Computed values

[r²SCAN+rVV10//rev-vdW-DF2] an adlayer of NH2 on Si/Ti-terminated Ti5Si3(0001), 1.44 nm² cell (remark: not checked against measurements; run without spin, with rev-vdW-DF2's change with spin added): mean formation energy per adsorbate (11.1 per nm², against NH3(g) and H2(g)) = -0.49 eV
[DD-PBE0 on HSE06 geometries] hexagonal La2O3 (#164), Co-on-La substitution, charge +3, spin 5/2, about Cs symmetry, nucleus: Co with 4 O at 1.79 to 1.83 Å, part of the defect and with the most spin (remark: transition-metal guests' couplings missed their lab check; a lower, rearranged state exists; the orbital term is left out, and may be large): isotropic ⁵⁹Co hyperfine coupling a = -147 MHz, axial ⁵⁹Co hyperfine coupling b (A∥ = a + 2b) = -1.93 MHz
[LAK on r²SCAN geometries] bulk AlN (P63mc) in which germanium occupies 2.78% of the aluminum positions (impurity density 1.3×10²¹ cm⁻³), without spin-orbit coupling, periodic arrangement of neutral dopant atoms, undoped bulk r2SCAN cell dimensions (remark: not checked against measurements): magnetic moment per dopant = 1 μB, magnetic moment on Ge = 0.29 μB, magnetic moment on Ge's neighbors = 0.45 μB
[rev-vdW-DF2//r²SCAN+rVV10] m-ZrO2(-111) fluorinated to 18.0 F per nm², ligand transfer F* + TiCl4 → Cl* + TiFCl3, which hands Cl to a top Zr atom (originally bonded to 5 F and 3 O; already with 1 Cl in place of as many F), 1.33 nm² surface cell (remark: r2SCAN+rVV10 missed its lab check on barriers; a more strongly bound state lies off this path; the ligand ends on another atom; the saddle may be that of another motion; the starting surface has a lower form; the surface is metastable, as it has a lower form): overall barrier (largest rise from any state to a later one, desorption included) = 0.47 eV
[LAK on r²SCAN geometries] non-crystalline In-Ga oxide of metal composition In:Ga = 1:2, O atom (neighbours Ga at 1.86 Å (which has 4 O), In at 2.09 Å (5 O), In at 2.18 Å (4 O); 2.62 Å from the defect) at an O vacancy holding one H (charge -1; as H on metal; the missing O was bonded to 2 In and 1 Ga; nearest metals In at 1.6 Å, Ga at 1.8 Å, In at 2.5 Å, Ga at 3.1 Å and Ga at 3.3 Å) (remark: such values missed their lab check; a learned potential made the glass; metals trap two of the electrons, and in HSE06 such forms are almost never as stable as charge +1): quadrupole coupling C_Q of ¹⁷O = 3.98 MHz, field-gradient asymmetry η = 0.74
[HISS] zinc-blende SiGe (#216), Au-on-Si substitution, ordered-alloy cell, N↑ − N↓ equivalent to 1 μB with defect charge 0 and 0 μB with defect charge -1 (remark: the spin is unsure; a lower electronic state was found; such values missed their lab check): vertical emission energy if radiative (electron capture at charge 0) = 0.62 eV, vertical photoionization energy (electron release from charge -1) = 0.89 eV, vertical emission energy if radiative (hole capture at charge -1) = 0.46 eV, vertical photoionization energy (hole release from charge 0) = 0.73 eV
[DFT (r2SCAN)] wurtzite GaN (#186), B-on-Ga substitution complexed with interstitial N, charge +1, Cs symmetry, local vibrational mode: the highest of 8, mainly a stretch of N-N: share of the mode's kinetic energy (on the defect's N) = 0.51, share of the mode's kinetic energy (on an N 1.27 Å from the defect's N) = 0.48, angle of the motion from the c axis (for the defect's N) = 67 degrees
[harmonic transition-state theory on optB88-vdW//rev-vdW-DF2] Ru(CO)4(ads) → Ru(CO)3(ads) + CO(ads) on H-covered Ru(0001), initial H coverage 9.8 atoms nm⁻², surface cell area 1.02 nm² (remark: the same calculation in rev-vdW-DF2 missed its lab check on clean surfaces' barriers; may be too fast, as any rise to the separated fragments isn't counted): log10 of the reaction probability per collision from the gas (300 °C, if the layer doesn't block it) = 0.0
[LAK on r²SCAN geometries] amorphous In-Zn oxide (In:Zn = 1:5), O atom (bonded to 1 In and 3 Zn; 3.50 Å from the defect) at an O vacancy holding one H (charge +1; as H on metal; the missing O was bonded to 1 In and 3 Zn; nearest metals Zn at 2.1 Å, Zn at 2.2 Å, Zn at 2.4 Å, In at 2.4 Å and Zn at 3.1 Å) (remark: such values missed their lab check; a learned potential made the glass): quadrupole coupling C_Q of ¹⁷O = 2.07 MHz
[r²SCAN+rVV10+SOC] Sc substitutional at the S site of freestanding single-layer 2H-MoS2 (remark: such values missed their lab check): transition level above valence band (+1/0) = 0.27 eV, transition level below conduction band (+1/0) = 1.46 eV, transition level relative to the vacuum level (+1/0) = -5.85 eV, transition level above valence band (0/-1) = 1.41 eV, transition level below conduction band (0/-1) = 0.32 eV, transition level relative to the vacuum level (0/-1) = -4.71 eV
[DD-PBE0 on HSE06 geometries] α-Al2O3, Ca-on-Al substitution complexed with an O monovacancy, charge 0, spin 1/2, about C1 symmetry, nucleus: Al with 5 O at 1.76 to 1.98 Å, 3.79 Å from the atom with the most spin: quadrupole coupling eQVzz/h of ²⁷Al = 6.26 MHz, net spin on the atom (in its Voronoi cell) = 0.080 electrons
[DLPNO-CCSD(T)/CBS//B3LYP-D4 plus ωB97M-V/SMD solvation with no outer waters] aqueous complexation of [Hg(C2H8N2)(H2O)3]²⁺ by C2H8N2 yielding [Hg(C2H8N2)2]²⁺ + 3 H2O, ligand, in any protonation state: ethylenediamine (remark: the same calculation in ωB97M-V/SMD missed its lab check; the method's mean absolute error on like measurements is 9.5 log units): log10 of the binding constant at 25 °C = 20.1
[DD-PBE0 on HSE06 geometries] α-quartz SiO2, N-on-O substitution complexed with the Na interstitial, charge -1, spin 1/2, about C1 symmetry, nucleus: O with 2 Si at 1.59 to 1.76 Å and 1 Na at 2.27 Å, 1.76 Å from the atom with the most spin (remark: this charge is never the stable one): isotropic ¹⁷O hyperfine coupling a = -172 MHz, axial ¹⁷O hyperfine coupling b (A∥ = a + 2b) = -16.5 MHz, quadrupole coupling eQVzz/h of ¹⁷O = -4.87 MHz, net spin on the atom (in its Voronoi cell) = 0.121 electrons
[PBE0-D3(BJ) on r²SCAN+rVV10 geometries] GeS2 in the amorphous state, reaction Ge-S + H2S → Ge-SH + H-S of one molecule with one Ge-S bond, one bond chosen as representative, 2.22 Å long, coordination 4 S at the attacked Ge and 2 Ge at the leaving S, angle at that S 106° (remark: not checked against measurements; a learned potential made the glass): energy of the molecule beside the bond before it reacts (relative to the free gas and the empty glass) = -0.53 eV
[DFT (r2SCAN)] amorphous Ga-Zn oxide (Ga:Zn = 1:2), O atom (bonded to 1 Ga and 3 Zn; to 1 Ga and 2 Zn without the defect; 3.69 Å from the defect) at an O vacancy (charge +2; the missing O was bonded to 1 Ga and 2 Zn; nearest metals Zn at 2.1 Å, Zn at 2.1 Å, Ga at 2.5 Å, Zn at 2.9 Å and Zn at 3.3 Å) (remark: not checked against measurements; a learned potential made the glass; includes a lasting rearrangement of the glass; without the cell's charged background, about 0.2 eV higher per unit of positive charge; with the core hole its sign may differ): initial-state O 1s binding-energy shift (relative to its element's mean in the defect-free film) = 0.13 eV, initial-state O 1s binding-energy shift (relative to the same atom without the defect) = 0.59 eV
[PBE0-D3(BJ)//ωB97X-D3(BJ)] gas-phase dissociative electron attachment e⁻ + TeMe(OSiMe3) → TeMe⁻ + OSiMe3 (remark: not checked against measurements): thermochemical threshold energy at 0 K = 1.05 eV
[DFT (PBEsol)] Ge_1 on Os(0001) (remark: not checked against measurements): adsorption energy from the free atom (negative if bound) = -5.345 eV
[HSE06-D3(BJ)//r²SCAN+rVV10] otherwise clean AlN(10-10) surface, reaction AlCl3(g) + NH2* → NH(AlCl2)* + HCl(g) (exchange with a surface group; the two bonds swap partners) at a surface Al atom, H adsorbed on a neighboring N atom, simulation cell of 1.23 nm² (remark: not checked against measurements): adsorption energy before reaction (negative if bound) = -3.50 eV, reaction energy (from the separated reactants to the separated products) = -1.96 eV
[r²SCAN+rVV10] CO on S's site in free-standing monolayer 1T-SnS2 (remark: the same atoms are lower as another defect; such values missed their lab check): transition level above valence band (+2/+1) = -0.31 eV, transition level below conduction band (+2/+1) = 2.27 eV, transition level relative to the vacuum level (+2/+1) = -7.43 eV
[LAK on r²SCAN geometries] amorphous In-Ga-Zn-O (In:Ga:Zn = 1:2:1), O atom (bonded to 2 Ga and 1 Zn; 2.88 Å from the defect) at an O vacancy (charge 0; the missing O was bonded to 1 In and 2 Ga; nearest metals Ga at 1.6 Å, Ga at 1.6 Å, In at 2.9 Å, Ga at 3.1 Å and Zn at 3.1 Å) (remark: such values missed their lab check; a learned potential made the glass): quadrupole coupling C_Q of ¹⁷O = -4.82 MHz
[DD-PBE0 on HSE06 geometries] MgO (Fm-3m), Ag on Mg's site, charge +1, spin 1, about Oh symmetry, nucleus: Mg with 6 O at 2.06 to 2.11 Å, 4.25 Å from the atom with the most spin, mean of 6 alike (remark: the isotropic part lacks core polarization): isotropic ²⁵Mg hyperfine coupling a = -0.79 MHz, axial ²⁵Mg hyperfine coupling b (A∥ = a + 2b) = -0.27 MHz
[ωB97X-D3(BJ)] gas-phase ligand-exchange reaction B(CH2CH3)(CH3)2 + Zn(C2H5)2 → B(CH2CH3)2(CH3) + Zn(C2H5)(CH3): B-C distance (reacting bond in the first reactant) = 1.58 Å, B-C Mayer bond order (reacting bond in the first reactant) = 1.20, Hirshfeld charge on the B in the first reactant = 0.20 e, Zn-C distance (reacting bond in the second reactant) = 1.96 Å, Zn-C Mayer bond order (reacting bond in the second reactant) = 0.97, Hirshfeld charge on the Zn in the second reactant = 0.48 e
[r²SCAN+rVV10] bulk ScF3 (Pm-3m), etch reaction ScF3(s) + 2 PEt3(g) → ScF3(PEt3)2(g): overall reaction energy per atom removed = 1.36 eV
[rev-vdW-DF2] cyclo[CCCH2CH2CCCH2CH2] surface species on iridium (100): shortest bond from adsorbate C to surface Ir = 2.12 Å, longest C-C bond length within the adsorbate = 1.60 Å
[hybrid DFT (HSE06)] MgAl2O4 spinel, Zn interstitial (remark: a lower state may be missing; the host's gap may be too narrow; this method missed its lab check): transition level above valence band (+2/0) = 6.08 eV, transition level below conduction band (+2/0) = 1.10 eV
[rev-vdW-DF2] Mo(C6H6)2 on an otherwise clean W(110) surface, coverage 0.88 × 10¹⁴ cm⁻², molecular state (remark: the same calculation in r2SCAN+rVV10 missed its lab check; partly dissociated, with a bond stretched by over 18%): adsorption energy (negative if bound) = -4.02 eV
[DFT (r2SCAN)] non-crystalline In-Ga oxide of metal composition In:Ga = 1:5, O atom (bonded to 2 Ga at 1.78 to 1.79 Å), melt-quench model no. 6, without defects (remark: such values missed their lab check; a learned potential made the glass): quadrupole coupling C_Q of ¹⁷O = -4.86 MHz, field-gradient asymmetry η = 0.86
[transition-state theory with Eckart tunneling on PBE0-D3(BJ)//ωB97X-D3(BJ) (ωB97X-V for some structures)] gas-phase oxidative addition Ru(cymene) + H2S → RuH(cymene)(SH), cymene: p-cymene (remark: the same calculation in ωB97M-V missed its lab check on rates; in ωB97M-V at 300 °C it's limited by collisions, so only an upper bound; needs a change of spin, so may be far slower; overstated, as the saddle lies below the reactants; may be far slower at low pressure): log10 of the rate constant in cm³ molecule⁻¹ s⁻¹ (100 °C, triplet path, high-pressure limit) = -9.4, log10 of the rate constant in cm³ molecule⁻¹ s⁻¹ (200 °C, triplet path, high-pressure limit) = -9.3, log10 of the rate constant in cm³ molecule⁻¹ s⁻¹ (300 °C, triplet path, high-pressure limit) = -9.3, log10 of the rate constant in cm³ molecule⁻¹ s⁻¹ (400 °C, triplet path, high-pressure limit) = -9.3
[TASK on r²SCAN geometries] InSb (F-43m) with Mg on 6.25% of the In sites (9.0×10²⁰ cm⁻³), periodic array of neutral dopants, at the undoped r2SCAN+rVV10 lattice, no spin-orbit coupling (remark: not checked against measurements): Fermi level below the valence band edge (undoped host with as many holes in rigid bands) = 0.324 eV, density of states at the Fermi level (undoped host with as many holes in rigid bands) = 4.6e+21 per eV per cm³
[DFT (r2SCAN)] non-crystalline In-Zn oxide of metal composition In:Zn = 5:1, In atom (neighbours O at 2.01, 2.04, 2.09 and 2.19 Å; nearest metal In at 3.25 Å; 2.42 Å from the defect) at an O vacancy (charge +2; the missing O was bonded to 3 In; nearest metals In at 2.3 Å, In at 2.4 Å, In at 2.4 Å, In at 3.2 Å and In at 3.5 Å) (remark: such values missed their lab check, which had only other elements; a learned potential made the glass): quadrupole coupling C_Q of ¹¹⁵In = 326 MHz, field-gradient asymmetry η = 0.77
[hybrid DFT (HSE06)] beta-Ga2O3 (C2/m), Sr on Ga's site, charge +1, spin 1, on the Ga site with 6 O at a mean 2.00 Å, about Cs symmetry, nucleus: Ga with 6 O at 1.93 to 2.08 Å, 4.11 Å from the atom with the most spin, mean of 2 alike (remark: a lower, rearranged state exists; the isotropic part lacks core polarization): isotropic ⁶⁹Ga hyperfine coupling a = -16.0 MHz, axial ⁶⁹Ga hyperfine coupling b (A∥ = a + 2b) = 1.11 MHz
[r²SCAN on HSE06 geometries] diamond cubic Si (#227), Sn substitutional complexed with a Te substitutional, charge +1, spin 1/2, about C3v symmetry, nucleus: Sn with 3 Si at 2.51 to 2.52 Å and 1 Te at 2.83 Å, part of the defect, 4.35 Å from the atom with the most spin (remark: probably depends on the cell's size): net spin on the atom (in its Voronoi cell) = 0.036 electrons